{"formula": "In₄Sb₃As", "sg": "P3m1, no. 156", "xc": "HSE06 hybrid DFT", "remark": "doubtful: it includes the strain energy of another functional's geometry", "E_form [eV atom⁻¹]": -0.23}
{"formula": "In₅PAs₄", "sg": "I-4m2, no. 119", "case": "(001) biaxial strain, ε = +2.4%", "xc": "DFT (PBEsol)", "calculated bandgap energy [eV]": 0.00}
{"formula": "Sc₂SeS", "sg": "R-3m, no. 166", "xc": "AM05", "V/N [Å³/atom]": 18.4}
{"formula": "Sr₆Ag₃AlSn₂", "sg": "C2, no. 5", "xc": "DFT (PBEsol)", "V/N [Å³/atom]": 31.8}
{"formula": "Co₂PdNi₂", "sg": "C2/m, no. 12", "xc": "SevenNet-0 (machine-learned potential)", "V/N [Å³/atom]": 11.9}
{"formula": "Y2Se3", "sg": "C2/m", "case": "-3% biaxial strain in the (001) plane", "xc": "r2SCAN meta-GGA", "ΔE vs. the undeformed cell [meV per atom]": 16.28, "mean in-plane normal stress in the tension-positive convention [GPa]": -3.139}
{"formula": "Pt₂CuAl₂", "sg": "P3m1, no. 156", "xc": "DFT (PBEsol)", "electron-phonon resistivity at 300 K [uOhm cm]": 14.9}
{"formula": "SrAuCuSi₂", "sg": "I-4m2, no. 119", "xc": "PET-OMAD-S (machine-learned potential)", "stiffness matrix element C44 [GPa]": 62.72, "Poisson's ratio from the Hill-averaged bulk and shear moduli": 0.260, "polycrystalline longitudinal elastic wave velocity vl [km/s]": 4.647, "polycrystalline shear wave velocity [km/s]": 2.645, "θD from elastic constants [K]": 333.5}
{"formula": "MgCdZn₄O₆", "sg": "Pmm2, no. 25", "xc": "PET-OMat-S+D3(BJ) (machine-learned potential)", "GH [GPa]": 33.62, "VRH Young's modulus [GPa]": 92.58, "Poisson's ratio from the Hill-averaged bulk and shear moduli": 0.377, "polycrystalline longitudinal elastic wave velocity vl [km/s]": 5.631, "polycrystalline shear wave velocity [km/s]": 2.504, "θD from elastic constants [K]": 360.1}
{"formula": "Li3BaSr2P3", "sg": "R32", "xc": "GAM", "V/N [Å³/atom]": 24.1}
{"formula": "ZnWN₂", "sg": "P6₃mc, no. 186", "xc": "DFT (PBEsol)", "electronic DOS in a window of about ±0.2 eV centered on the Fermi energy [states/eV per atom]": 0.041, "GH [GPa]": 133.5, "VRH Young's modulus [GPa]": 343.2, "stiffness matrix element C11 [GPa]": 490.6, "stiffness matrix element C12 [GPa]": 148.5, "stiffness matrix element C13 [GPa]": 118.7}
{"formula": "La₂NiSn₃", "sg": "Pmm2, no. 25", "case": "lattice parameters set to La₂NiGe₃ values", "xc": "r2SCAN meta-GGA", "electronic DOS in a window of about ±0.2 eV centered on the Fermi energy [states/eV per atom]": 0.469, "directionally averaged bare plasma frequency [eV]": 2.406, "direction-averaged ρλ [10⁻¹⁶ Ω m²]": 38.16}
{"formula": "Ga₂Al₂P₃Sb", "sg": "C2, no. 5", "xc": "r2SCAN meta-GGA", "average of the 4 shortest interatomic distances from the P site [Å]": 2.390}
{"formula": "PtMgIn", "sg": "F-43m", "xc": "r2SCAN meta-GGA", "remark": "doubtful", "alloy formation enthalpy from the Fm-3m parent compounds PtIn₂ and PtMg₂ [meV per atom]": -52.01}
{"formula": "YAlIn2N4", "sg": "P-42m", "xc": "DFT (PBEsol)", "directional harmonic mean hole mass ⟨1/mh*⟩⁻¹ [m0]": 1.084, "GH [GPa]": 47.80, "VRH Young's modulus [GPa]": 128.9, "stiffness matrix element C11 [GPa]": 190.2, "stiffness matrix element C12 [GPa]": 122.9}
{"formula": "Rb₅AgO₂Te", "sg": "P4/mmm, no. 123", "xc": "MACE-MPA-0 (machine-learned potential)", "E_form [eV atom⁻¹]": -1.02}